DFT results

DFT-r2SCAN run on amorphous InGaZnO4 (cooled at 270 K/ps), H atom (neighbours Zn at 1.69 Å (which has 3 O), Ga at 1.71 Å (4 O); nearest O at 2.50 and 2.65 Å) at an O vacancy holding two H (charge +2; as one H on metal and a hydroxyl; the missing O was bonded to 1 In, 1 Ga and 2 Zn; nearest metals Ga at 1.8 Å, Zn at 2.1 Å, In at 2.3 Å, Zn at 2.5 Å and Zn at 3.3 Å) (remark: such values missed their lab check, which had only other elements; a learned potential made the glass) finished: electric quadrupole coupling constant C_Q of the ²H nucleus = 0.082 MHz, electric field gradient asymmetry parameter = 0.10